Computed values

compound & symmetry & case & method & remark & result \\
\hline
trigonal TiPtS₂Se₂ & #164 & - & rVV10 & - & elastic constant C33 37.49 GPa; elastic constant C44 18.65 GPa; Poisson's ratio from the Hill-averaged bulk and shear moduli 0.239 \\
tetragonal ScCoRhSi₂ & #119 & - & HSE06 & without LO-TO splitting & highest Γ-point phonon frequency 508 1/cm \\
tetragonal Y₃PdZn₂ & #123 & - & PBEsol & - & bulk modulus K 76 GPa \\
cubic Ti₆AgAu & #200 & - & WC & - & mean density of states in a window of roughly ±0.4 eV centred on EF 1.163 states/eV per atom \\
rhombohedral In₄N₂PAs & #160 & - & MS-PBEl & doubtful: it includes the strain energy of another functional's geometry & formation energy per atom 0.19 eV atom⁻¹ \\
tetragonal Sr₂PtAu & #123 & - & PBEsol & - & atomic volume 25.1 Å^3/atom \\
trigonal ordered Hf₀.₂₅Zr₀.₂₅Ti₀.₅S₂ & #156 & - & rev-vdW-DF2 & doubtful: the gap is so narrow that the bands may be inverted & mh* (harmonic average over directions) 0.719 m0 \\
monoclinic Ba₂Bi₂O₂Te₃ & #12 & - & r2SCAN-L & doubtful & me* 0.31 m0 \\
orthorhombic CdZn₂Se₃ & #44 & - & HSE06 & - & theoretical energy band gap 1.98 eV \\
Hf2Ge & I4/mcm & - & HSE06 & doubtful: it includes the strain energy of another functional's geometry & formation energy per atom -0.74 eV atom⁻¹ \\
cubic Sc₆Ga₂N & #225 & - & r2SCAN & - & mean density of states in a window of roughly ±0.2 eV centred on EF 0.916 states/eV per atom \\
tetragonal YCo₂BSi & #107 & - & r2SCAN & - & phonon resistivity ρph perpendicular to c at T = 300 K 22.47 μΩ cm; c-axis electron-phonon resistivity at 300 K 9.343 μΩ cm; λe-ph 0.287; mean free path of electrons at 300 K 8.405 nm \\
PbPtO4 & P2/m & - & HSE06 & doubtful & theoretical energy band gap 1.24 eV \\
cubic Zn₄OTe₃ & #215 & -1.5% biaxial strain in the (001) plane & r2SCAN & - & energy difference ΔE with respect to the unstrained lattice 2.468 meV atom⁻¹; mean in-plane stress σ∥ (positive = tensile) -1.132 GPa \\
KNaHOCl & Pm & - & r2SCAN+D3(BJ) & doubtful: it includes the strain energy of another functional's geometry & formation energy per atom -1.77 eV atom⁻¹ \\
Y2AgAuTe & P-6m2 & at 1.5 GPa & HSE06 & - & theoretical energy band gap 0.00 eV \\